DFT results

Crystal, Symmetry, Case, Method, Remark, Result
trirutile-type Al2TeO6, -, face: (0 0 1), "a learned potential, on slabs that it relaxed and DFT didn't", -, "mean surface energy γ of the equilibrium morphology (slabs relaxed by ML force field, not by DFT) 1.78 J/m2; area fraction of the dominant facet family in the Wulff shape (MLIP-relaxed slabs, no DFT relaxation) 73 %; flatness of the Wulff construction from slabs optimized with a machine-learned interatomic potential and not with DFT 1; Wulff shape elongation (MLIP-relaxed slabs, no DFT relaxation) 1.28; sphericity Ψ of the Wulff construction from slabs optimized with a machine-learned interatomic potential and not with DFT 0.91; relative area of the {001} form in the equilibrium morphology (slabs optimised with a machine-learning force field, not by DFT) 9 %"
AlSi10C12P, #143, -, r²SCAN, -, magnetic moment per atom 0.00 μB per atom
Na5WSbSe2S6, I-4, -, r²SCAN, -, formation energy per atom -0.94 eV per atom
Sc3ZrGaSi2Te, Cmcm, -, r²SCAN, -, atomic volume 20.4 Å³/atom
Cs4CaH4S, #87, -, an estimate of Ce³⁺'s light (r2SCAN+U ΔSCF and a learned potential's force constants), -, estimated Ce³⁺ Stokes shift 0.44 eV; estimated spectral width of each of the two luminescence bands of trivalent cerium at 300 K 313 meV
Cu2Ge2WSe4S4, #111, -, r²SCAN, -, shear modulus G 14 GPa; Young's modulus of elasticity 35 GPa
ZrIrBe(10-10) surface, #189, -, r²SCAN, -, surface formation energy 2.54 J/m2
RuPt2Au2, #166, -, r²SCAN, -, magnetic moment per atom 0.00 μB per atom
Sc5Ir4Ga(061) surface, #65, -, r²SCAN, -, surface formation energy 1.91 J/m2
LaSbS3, #33, -, r²SCAN, -, magnetic moment per atom 0.00 μB per atom
Pt2GaSb, #59, -, r²SCAN, -, atomic volume 18.8 Å³/atom
Mg2PdF6, P42/mnm, (100) surface, r²SCAN, -, internal bond length r of CO(ads) 1.134 angstrom
Hg2GeTe2Se2, #5, -, HSE06, -, theoretical Eg^dir 0.73 eV; theoretical E_gap with SO coupling 0.60 eV
nickel phosphorus trisulfide, #12, -, r2SCAN+rVV10, -, formation energy per atom -0.43 eV per atom
Ti14SnV8CH3Se42, R3, -, r2SCAN+rVV10, the magnetic order is undecided, maximum local magnetic moment 2.07 Bohr magnetons; net magnetization 0.05 T; absolute DOS spin polarization at EF 24 %; energy by which FM order is favored over the best competing order -8 meV per magnetic atom
Mg2Ti6C7, #225, -, r²SCAN, -, formation energy per atom -0.26 eV per atom